Q: What does CCSD(T)//ωB97X-D3(BJ) give for gaseous PtOBr (name: bromooxoplatinum) (remark: not checked against measurements; a ground state's spin is unsure)?
A: The vertical ionization energy is 10.28 eV, the adiabatic ionization energy is 10.23 eV, the vertical electron affinity is 2.89 eV and the adiabatic electron affinity is 3.54 eV.

Task: estimate the HSE06 result for a vacancy of Mo beside an adatom of H in free-standing monolayer 2H-MoTe2 (remark: the same atoms are lower as another defect; not checked against measurements).
Answer: binding energy (positive if they attract) (between neutral defects) 1.58 eV

Task: estimate the optB88-vdW//rev-vdW-DF2 result for CH3C(CH3)O adsorbed on Mo(110) (remark: the same calculation in rev-vdW-DF2 missed its lab check).
Answer: adsorption energy (negative if bound) -1.95 eV and formation energy (against CH4(g), H2O(g) and H2(g)) 0.86 eV

Q: What does PBEsol give for the W_Si substitutional defect at the (112) symmetric [11̄0]-tilt grain boundary in C11b WSi₂ (one antisite per 0.82 nm² of boundary area) (remark: not checked against measurements; the antisite atom relaxes over 1 Å off that site)?
A: The segregation energy from a substitutional site in bulk WSi2 (negative if bound) (most stable site) is -2.68 eV.

Task: estimate the PBEsol ΔSCF on r2SCAN+rVV10 geometries result for a C atom (bonded to 3 H and Al, and to Ru of the surface) of intact adsorbed AlMe2(OiPr) on pristine RuAl (110) facet (adsorbed at a surface density of 1.00 × 10¹⁴ per cm²) (remark: its lab check passed, but had no case like this; at best metastable, as a reacted form is lower).
Answer: core-level C 1s binding energy (from the Fermi level, calibrated to one measured line) 283.77 eV

Q: What does r2SCAN+rVV10//rev-vdW-DF2 give for PdAl₂ in Fm3̄m (remark: counts from a falsely ferromagnetic state of an element)?
A: The harmonic enthalpy of formation at 298 K is -0.612 eV/atom.

Q: What does transition-state theory on optB88-vdW//r2SCAN+rVV10 give for 1,2,4-triazole adsorbed on methylated amorphous SiO₂ with 2.8 Si-CH₃/nm² and 1.4 OH/nm² (model of SiOCH) (10 Pa gas pressure, 1.45 nm² cell) (remark: not checked against measurements; one patch of a glass that a learned potential made; the slab may have a lower form)?
A: The log10 of the equilibrium fractional coverage by the intact molecule, ignoring reactions (250 °C) is -3.1.

Task: estimate the HSE06 + Boltzmann transport with a constant mean free path result for Cs₂Cu₅Se₄ in Cmcm (r²SCAN geometry, a < c < b setting) (remark: not checked against measurements).
Answer: transverse orbital magnetoresistance Δρ/ρ (averaged over three axes, with field times mean free path at 100 T nm) 1.8 %, transverse orbital magnetoresistance Δρ/ρ (averaged over three axes, with field times mean free path at 1000 T nm) 57 %, longitudinal orbital magnetoresistance Δρ/ρ (averaged over three axes, with field times mean free path at 100 T nm) 0.66 % and longitudinal orbital magnetoresistance Δρ/ρ (averaged over three axes, with field times mean free path at 1000 T nm) 5.1 %

Task: estimate the HSE06 result for F on O's site next to F on O's site in HfO2 in Pca21 (in its lowest form at each charge) (remark: the pair may not be bound; not checked against measurements).
Answer: relaxation volume (charge +2, Fermi level at the valence band top) 1.7 Å³, relaxation volume (charge +2, Fermi level at the conduction band bottom) 4.5 Å³, slope of the formation energy with tensile biaxial strain in the (001) plane (charge +2, Fermi level at the valence band top) -35 meV/% and slope of the formation energy with tensile strain under uniaxial stress along [100] (charge +2, Fermi level at the valence band top) -50 meV/%

Q: What does r2SCAN give for the 12 In atoms in amorphous In-Ga-Zn oxide (In:Ga:Zn = 1:1:4) (defect-free, quenched sample 1) (remark: such values missed their lab check, which had only other elements; a learned potential made the glass)?
A: The mean size of the quadrupole coupling C_Q of ¹¹⁵In (over all) is 195 MHz and the mean size of the quadrupole coupling C_Q of ¹¹⁵In (over the 9 bonded to 5 O) is 202 MHz.

Q: What does optB88-vdW//rev-vdW-DF2 give for CH4 adsorbed on Ru(0001) (remark: the same calculation in rev-vdW-DF2 missed its lab check)?
A: The adsorption energy (negative if bound) is -0.16 eV.

Task: estimate the r2SCAN result for interstitial C at the metastable form of the coincidence interface of IrAl(110) with O-terminated α-quartz SiO2(0001) (1 solute per 1.27 nm², 10:6 surface unit cell match, twist angle 0°, SiO₂ strain 1.4% and -0.6%) (remark: not checked against measurements; an idealized interface, with no sites tried inside the SiO2; the partner has distorted; the clean interface may be only metastable; the host has moments that may be an artifact; the conductor would break within itself first; the fracture surfaces are metastable; the bare oxygen-rich face may have a lower form).
Answer: free-surface segregation energy from an interstitial site in bulk IrAl (negative if bound) (solute on the IrAl fracture surface) -5.06 eV

Q: What does r2SCAN-D4/SMD//B3LYP-D4 with 12 explicit outer waters give for [Ni(C₃H₄N₂)(H₂O)₅]^2+ + C₃H₄N₂ <=> [Ni(C₃H₄N₂)₂(H₂O)₄]^2+ + H₂O (aqueous) (ligand, in any protonation state: imidazole) (remark: the same calculation in ωB97M-V/SMD missed its lab check; the method's mean absolute error on like measurements is 1.9 log units)?
A: The log10 of the binding constant at 25 °C is 4.4.

Q: What does HSE06 give for Si incorporated on the N sublattice (Si_{N}) in α-gallium nitride (μ_tot(q = +2) = 1 μB, μ_tot(q = +1) = 2 μB, q = +1 in a metastable atomic configuration) (remark: it has rearranged away from the named sites; one charge is never the lowest (negative U); the same atoms are lower as another defect; such barriers missed their lab check, and real ones can be far lower)?
A: The Marcus capture barrier (electron capture at charge +2) is 0.01 eV, the classical capture barrier from the configuration-coordinate curves (hole capture at charge +1) is 1.72 eV and the Marcus capture barrier (hole capture at charge +1) is 0.91 eV.

Q: What does r2SCAN+rVV10//rev-vdW-DF2 give for an adlayer of NiCp on Ni/Si-terminated NiSi(111) (supercell area of 1.16 nm²) (remark: not checked against measurements)?
A: The mean formation energy per adsorbate (0.9 per nm², against Ni(s), CH4(g) and H2(g)) is 4.61 eV, the mean formation energy per adsorbate (1.7 per nm², against Ni(s), CH4(g) and H2(g)) is 4.66 eV, the mean formation energy per adsorbate (2.6 per nm², against Ni(s), CH4(g) and H2(g)) is 4.70 eV, the mean formation energy per adsorbate (3.5 per nm², against Ni(s), CH4(g) and H2(g)) is 5.14 eV and the mean formation energy per adsorbate (4.3 per nm², against Ni(s), CH4(g) and H2(g)) is 5.56 eV.

Q: What does PBE0-D3(BJ)/SMD//B3LYP-D4 give for the aqueous cleavage of the Si-O bond of Si(CH3)2F-OSiH3 (a cluster model of a low-k organosilicate) by OH⁻ (3 further explicit waters, etchant at 1 mol/L, associative path) (remark: this method missed its lab check)?
A: The Gibbs energy of the reactant complex relative to the separated reactants (25 °C) is 38.4 kJ/mol, the Gibbs energy of the first transition state relative to the separated reactants (Si-O forms, 25 °C) is 54.2 kJ/mol, the Gibbs energy of the intermediate relative to the separated reactants (adduct, 25 °C) is 30.4 kJ/mol, the Gibbs energy of the second transition state relative to the separated reactants (Si-O breaks, 25 °C) is 36.4 kJ/mol and the Gibbs energy of the product complex relative to the separated reactants (25 °C) is -5.7 kJ/mol.